Simulation summary

We ran PBE on the (110) surface of RhPd (P4/mmm) (7.7 Å film) (remark: doubtful: it includes the strain energy of another functional's geometry) and found that its surface energy is 2.00 J/m².
In the lab, Cu (Fm-3m) shows a mean surface energy of 1.67 J/m² (solid-vapour, used for boundary data at 1065 C). When the (311) surface plane of Cu (Fm-3m) (film 10.8 angstroms in thickness) is calculated with LDA (remark: doubtful: it includes the strain energy of another functional's geometry), the surface energy is 2.10 J/m².
When the (010) surface plane of WSiGe (Pmmn) (film 4.0 angstroms in thickness) is calculated with PBE (remark: doubtful: it includes the strain energy of another functional's geometry), the surface energy is 1.79 J/m².
We ran SevenNet-l3i5 (machine-learned potential) on the (100) surface plane of CaMn5S6 (C2/m) (film 11.1 angstroms in thickness) (remark: not the ground state) and found that its surface energy is 0.49 J/m².
When the (110) surface plane of cubic AlSb (film 11.0 angstroms in thickness) is calculated with r2SCAN, the surface energy is 0.66 J/m².
Experiment gives the (110) surface of GaP (F-43m) a surface energy of 1.9 J/m² (zinc-blende, (110) face). We ran PBEsol on the (110) surface of zinc-blende GaP (F-43m) (11.5 Å film) and found that its surface energy is 0.89 J/m².
When the (11-20) surface of InGaAlSb3 (P3m1) (8.9 Å film) is calculated with PW91 (remark: doubtful: it includes the strain energy of another functional's geometry), the surface energy is 0.41 J/m².
We ran PBE on the (001) surface plane of Ti2Ag (I4/mmm) (film 18.1 angstroms in thickness) and found that its surface energy is 2.75 J/m².
In the lab, TiO2 (rutile, P42/mnm) shows a mean surface energy of 2.2 J/m² (anhydrous surface). When the (100) surface plane of rutile TiO2 (film 6.9 angstroms in thickness) is calculated with PBEsol, the surface energy is 0.94 J/m².
When the (100) surface plane of Tl2CdSnTe4 (I-42m) (film 8.7 angstroms in thickness) is calculated with r²SCAN+rVV10 (remark: doubtful: it includes the strain energy of another functional's geometry), the surface energy is 0.30 J/m².
We ran r2SCAN on the (100) surface plane of PdZnAl4 (I422) (film 6.2 angstroms in thickness) (remark: doubtful: it includes the strain energy of another functional's geometry) and found that its surface energy is 1.12 J/m².
Measurements on Co (Fm-3m) find a mean surface energy of 2.282 J/m² (high temperature, near melting point). When the (001) surface of Co (Fm-3m) (3.5 Å film) is calculated with EAM (force field), the surface energy is 3.51 J/m².
When the (0001) surface plane of FeCo2 (P-3m1) (film 18.5 angstroms in thickness) is calculated with PBE, the surface energy is 2.25 J/m².
We ran BLYP on the (110) surface plane of LiRh2As (Fm-3m) (film 10.3 angstroms in thickness) and found that its surface energy is 0.62 J/m².
We ran rigid-ion Morse (force field) on the (0001) surface of α-quartz GeO2 (P3221) (5.7 Å film) and found that its surface energy is 2.29 J/m².
We ran LDA on the (001) surface plane of cubic Ti2C (film 8.6 angstroms in thickness) and found that its surface energy is 2.35 J/m².
When the (110) surface of L10 TiGa (P4/mmm) (9.8 Å film) is calculated with PBEsol, the surface energy is 1.64 J/m².
We ran PBE on the (0001) surface of Mn3Sn (P63/mmc) (4.3 Å film) (remark: doubtful) and found that its surface energy is 1.47 J/m².
When the (101) surface plane of LaRu2P2 (I4/mmm) (film 3.8 angstroms in thickness) is calculated with PW91 (remark: doubtful: it includes the strain energy of another functional's geometry), the surface energy is 1.51 J/m².
We ran PET-OMAD-S (machine-learned potential) on the (110) surface plane of RuCuAl (F-43m) (film 9.9 angstroms in thickness) and found that its surface energy is 0.18 J/m².
When the (100) surface plane of tetragonal YC2 (film 7.2 angstroms in thickness) is calculated with PET-OMat-S (machine-learned potential), the surface energy is 1.14 J/m².
We ran PBEsol on the (100) surface of ZrSiTe (P4/nmm) (3.7 Å film) and found that its surface energy is 1.15 J/m².
When the (11-20) surface plane of In3GaP4 (R3m) (film 10.2 angstroms in thickness) is calculated with PBE+D3 (remark: doubtful: it includes the strain energy of another functional's geometry), the surface energy is 0.78 J/m².
When the (100) surface of AgInSe2 (P4/nmm) (7.9 Å film) is calculated with PBEsol, the surface energy is 0.43 J/m².
When the (001) surface plane of rock-salt HfN (Fm-3m) (film 13.6 angstroms in thickness) is calculated with rev-vdW-DF2 (remark: doubtful: it includes the strain energy of another functional's geometry), the surface energy is 1.88 J/m².
We ran PBE+D3(BJ) on the (101) surface of BaCu2As2 (I4/mmm) (7.9 Å film) (remark: doubtful: it includes the strain energy of another functional's geometry) and found that its surface energy is 0.90 J/m².
When the (110) surface plane of YSc2In2N5 (I4mm) (film 4.7 angstroms in thickness) is calculated with revTPSS (remark: doubtful: it includes the strain energy of another functional's geometry), the surface energy is 1.02 J/m².
When the (010) surface of Na2CdCl4 (Pbam) (5.9 Å film) is calculated with BLYP, the surface energy is 0.16 J/m².
When the (110) surface of MgCdSe2 (I-42d) (6.4 Å film) is calculated with MACE-MPA-0 (machine-learned potential), the surface energy is 0.37 J/m².
When the (001) surface plane of Ti2NbN3 (I4/mmm) (film 6.5 angstroms in thickness) is calculated with revPBE (remark: doubtful: it includes the strain energy of another functional's geometry), the surface energy is 1.12 J/m².
When the (100) surface of WFeCo2P2 (Pmn21) (3.6 Å film) is calculated with PBEsol, the surface energy is 2.52 J/m².
We ran PBE on the (100) surface of Ni2GeSi (Pmn21) (6.7 Å film) (remark: doubtful: it includes the strain energy of another functional's geometry) and found that its surface energy is 1.61 J/m².